rhombohedral Cs3Ag3Sb2 in R-3m, gap: HSE06, wavelength: 589, thickness: 500 by DFT-PBE => theoretical Kane energy at the minimum direct band gap 0.69 eV
MgIrSb in F-43m by DFT (r2SCAN) => net magnetization 0.0 μ_B/atom
monoclinic KC2N2I in C2/m by hybrid DFT (HSE06) => theoretical bandgap energy 5.7 eV
cubic TaRu2Zn in Fm-3m by DFT (r2SCAN) => volumetric mass density 12.86 g/cm3, cohesive energy 5.88 eV atom⁻¹, density of states at the Fermi level 0.84 per eV per atom
rhombohedral LuAgMgS3 in R3m by DFT-PBEsol => heat of formation -1.3 eV atom⁻¹
double perovskite Sr2AlTaO6 by DFT (r2SCAN) => volumetric mass density 6.74 g/cm3, decomposition energy (negative if stable) -55 meV/atom, cohesive energy 6.59 eV atom⁻¹
tetragonal AgAuBr4 in I4/mcm by DFT (r2SCAN) => ε_∞ 7.35, lowest optic-mode frequency ω_opt,min 3 1/cm, highest Γ-point phonon frequency including LO–TO splitting 230 1/cm, Ag vibrational wavenumber (in phase with its own images) 39 1/cm
orthorhombic ordered Na0.5Li0.5BF4 in Pmma by r2SCAN, of the electrons alone, at long wavelengths => refractive index 1.321, optical anisotropy Δn 0.002
rhombohedral LuTiN2 in R-3m by DFT-PBEsol => isochoric thermal pressure coefficient γ_V at 300 K calculated with PBEsol 5.53 MPa/K
rhombohedral ordered GaSe0.25S0.75 in R3m, start: r²SCAN by GW (G0W0 from r2SCAN) => theoretical bandgap energy 2.7 eV
zinc-blende GaP by DFT (r2SCAN) => volumetric mass density 4.13 g/cm3, decomposition energy (negative if stable) -459 meV/atom, cohesive energy 3.64 eV atom⁻¹; vs experimental value: density = 4.13 g/cm³ (zincblende, 300 K), cohesive energy = 3.56 eV per atom
V2O5 in C2/m by derived from perturbation theory for the dielectric response (r2SCAN) => greatest of the three principal refractive indices 2.48, largest principal Born effective charge of V 6.87 e
orthorhombic ordered SrGa0.5Al0.5Si in Pmm2 by DFT (r2SCAN) => net magnetization 0.0 μ_B/atom
hexagonal NaCuS in P63/mmc, gap: HSE06, wavelength: 589, thickness: 500 by an independent-particle absorption spectrum with spin-orbit coupling (r2SCAN, with HSE06's shift) => theoretical absorption onset relative to the band gap with spin–orbit coupling 0.04 eV, real part of the complex refractive index at 589 nm including spin-orbit effects 2.52, birefringence at 589 nm with SOC 0.504
tetragonal TlSn2Cl5 in I4/mcm by hybrid DFT (HSE06) => theoretical smallest valence-to-conduction band separation at the same k-point 3.83 eV, bandgap calculated with spin–orbit coupling (SOC) 3.70 eV
cubic ScZr3Cd4 in Im-3m by DFT-PBE => net magnetization 0.0 μ_B/atom